First-principles data

tetragonal ordered Mg1.5Zn0.5ScAu (P-4m2, no. 115) was studied in PBEsol, where its density of states within about 0.2 eV of the Fermi energy equals 0.500 states/eV per atom, its VRH shear modulus G equals 37.97 GPa, its Hill Young's modulus E_H equals 98.56 GPa, its single-crystal elastic constant C11 equals 151.6 GPa, its single-crystal elastic constant C12 equals 23.53 GPa and its single-crystal elastic constant C13 equals 70.13 GPa. Within HSE06, tetragonal Y2LuInO (yttrium lutetium indium oxide) (P4/mmm, no. 123) is found to have a density of states within about 0.2 eV of the Fermi energy of 0.560 states/eV per atom. BaFe2C2 (I4/mmm) was studied in SOGGA, where its density of states within about 0.2 eV of the Fermi energy equals 0.662 states/eV per atom, its VRH shear modulus G equals 72.51 GPa, its Hill Young's modulus E_H equals 184.3 GPa, its single-crystal elastic constant C11 equals 297.0 GPa, its single-crystal elastic constant C12 equals 104.4 GPa and its single-crystal elastic constant C13 equals 67.71 GPa. LaCuAs (P63/mmc) was studied in optPBE-vdW, where its density of states within about 0.2 eV of the Fermi energy equals 0.833 states/eV per atom. Hf2WAl3 (R-3m) (-1.5% uniaxial strain along [0001]) was studied in SG4, where its density of states within about 0.2 eV of the Fermi energy equals 0.642 states/eV per atom, its strain energy equals 2.884 meV atom⁻¹ and its uniaxial stress (tension positive) equals -3.628 GPa. Within PBEsol, Au2Cu3In (P-6m2) (on the lattice of Au2Ag3In) (remark: doubtful: a control may not isolate what it is meant to, or may not be quite as described) is found to have a density of states within about 0.2 eV of the Fermi energy of 0.314 states/eV per atom, a polarization-averaged intraband plasma energy of 6.969 eV, a bare in-plane plasma frequency ω_p,ab of 7.392 eV, a free-carrier plasma energy in the c direction of 6.035 eV, an orientationally averaged ρλ figure of merit of 10.35 10⁻¹⁶ Ω m² and a product of resistivity and electron mean free path in the ab plane of 9.088 10⁻¹⁶ Ω m². monoclinic ordered Sn0.5Ge0.25Si0.25 (C2, no. 5) (+2.4% uniaxial strain along [100], other dimensions held) was studied in v2-sregTM, where its density of states within about 0.2 eV of the Fermi energy equals 0.014 states/eV per atom. Within PBEsol, orthorhombic Hf3TaN4 (hafnium tantalum nitride) (Pmm2, no. 25) is found to have a density of states within about 0.2 eV of the Fermi energy of 0.311 states/eV per atom.